GGA-PBEsol gives a (100) film of CaAgCuSi2 (about 8 Å thick, with Cd for the outermost Ag) a mean distance to the nearest neighbour of 2.522 Å, a height between the outermost atoms of 6.832 Å and a distance from a replaced site to the nearest atom of the rest of the film of 2.571 Å. BEEF-vdW gives Pb1 Se2 Sn1 (Cmmm) a calculated band gap of 0.0 eV. GGA-PBEsol gives a (101)-oriented film of Al4 Cr1 (film thickness ca. 12 Å, Miller indices {215} in the underlying tetragonal lattice, Au substitution at the outermost Al positions) (remark: doubtful) a spin polarisation near the Fermi level of -9.70 %. HSE gives La2PdN2 (I4/mmm) a calculated band gap of 0.7 eV. r²SCAN gives Pb1 Se1 Sn1 Te1 (C2) a volume of 32 Å³ per atom. r2SCAN+SOC gives neutral indium on the palladium site (In_Pd) in Ca1 In7 Pd2 (I4/mmm) (30-atom host supercell) a density of states within about 0.4 eV of the Fermi level of 0.327 states/eV per atom. r2SCAN-L predicts that B8 V3 W1 (P6/mmm) (remark: doubtful: it includes the strain energy of another functional's geometry) has an energy of formation of -0.5 eV per atom. HSE predicts that Mg2HfGeO6 (R3) has an energy of mixing from MgGeO3 and MgHfO3 in the R-3 structure of 31.43 meV/atom. DFT-LDA predicts that the (11-20) surface plane of Au2 In1 Sb1 (P-6m2) (6.5 Å thick film) has a work function of 4.7 eV. r²SCAN predicts that S substituting for Se (site 2 of 2) in Ag2HgSiSe3Te (Cm) (1 in 12) has a substitution energy of -0.2 eV. DD-PBE0 predicts that neutral molybdenum on the tellurium site (Mo_Te) (next to 3 Mo) in ordered W0.25Mo0.75STe (Pmm2) (24-atom host supercell) has a calculated gap between filled and empty levels of 0.044 eV, a net spin moment of the cell of 2 μB and a largest spin moment on one atom of 1.574 μB. r²SCAN predicts that the (110) surface plane of In1 Nb2 Rh2 Sb1 (I-42d) (6.5 Å thick film) has a surface energy of 2.0 J/m². TPSS gives an arsenic-on-cobalt substitution (As_Co) in delafossite PtCoO2 (1/7 substitution) a density of states within about 0.4 eV of the Fermi level of 0.469 states/eV per atom. r2SCANh predicts that a nickel-on-silicon substitution (Ni_Si) (site 1 of 2) in 9R-BaSiO3 (8.33% Ni doping) has a calculated widest gap near the Fermi level of 2.682 eV and a calculated gap between filled and empty levels of 2.682 eV. PET-MAD-S 1.6 (machine-learned potential) gives a neutral Zr vacancy in a sheet of ZrSnS4 (36-atom cell, from the pure elements) a defect formation energy of 7.5 eV. MACE-MPA-0 (machine-learned potential) predicts that the (11-20) surface plane of Ni1 Si1 Ta1 (R-3m) (3.9 Å thick film) has a surface energy of 1.9 J/m². r2SCAN+D3(BJ) gives Ga6AlBAs8 (Pm) a calculated widest gap near the Fermi level of 0.632 eV and a calculated gap between filled and empty levels of 0.632 eV. DD-r2SCANH predicts that a hafnium-on-titanium substitution (Hf_Ti) in O4 Si1 Ti1 (F-43m) (12.5% Hf doping) has a calculated widest gap near the Fermi level of 8.677 eV and a calculated gap between filled and empty levels of 8.677 eV. GGA-PBEsol predicts that an yttrium-on-molybdenum substitution (Y_Mo) (12-fold site) in B2 Mo3 (P4/mbm) (4.17% Y doping) has a density of states within about 0.4 eV of the Fermi level of 0.519 states/eV per atom. MACE-MPA-0 (machine-learned potential) predicts that Ba1 S1 Se1 Zn1 (P2/m) has a transverse speed of sound in a polycrystal of 1.723 km/s and an elastic Debye temperature of 175.1 K. HSE gives a 2D sheet of Pt2 Se10 Sn2 Ti1 a calculated widest gap near the Fermi level of 0.890 eV and a calculated gap between filled and empty levels of 0.890 eV. GGA-PBEsol predicts that Pd3Tl2Se2 (R-3m) has a density of states within about 0.4 eV of the Fermi level of 0.502 states/eV per atom. HSEsol gives LaTa2Ir2 (I4/mmm) a bulk modulus of 175 GPa. r²SCAN predicts that Nb1 Ta2 W3 (Cmmm) has an energy of formation of -0.1 eV per atom. HSE predicts that an indium-on-scandium substitution (In_Sc) in wolframite-type ScTaO4 (1/8 substitution) has a lattice constant a of 4.806 Å, a lattice constant b of 5.700 Å, a lattice constant c of 5.116 Å, a mean distance from the doped site to its 6 nearest neighbours of 2.158 Å and a change in volume per atom of 0.506 %. GGA-PBEsol predicts that Mg4Hf3ZrNi8 (I4/mmm) has a volume of 15 Å³ per atom. GGA-PBEsol gives Br6 Cd1 Cs1 Sc1 (P312) a bulk modulus of 14 GPa. rVV10 predicts that the (110) surface plane of Ag1 Au1 Zr2 (P4mm) (9.8 Å thick film) has a density of states within about 0.2 eV of the Fermi level of 0.788 states/eV per atom. HSE predicts that the (11-20) surface plane of Ag1 Pd1 (P-6m2) (5.6 Å thick film) (remark: doubtful: it includes the strain energy of another functional's geometry) has a surface energy of 1.2 J/m². GGA-PBEsol predicts that Sn2GeSe4 (C2/m) has a mean distance from Se to its 4 nearest neighbours of 2.798 Å. GGA-PBEsol predicts that Fe2PtNi9 (Cmmm) has an energy of formation of -0.1 eV per atom. HSE predicts that the (100) surface plane of Ba2 Bi2 Sn1 (P4/mbm) (16.8 Å thick film) has a work function of 3.0 eV.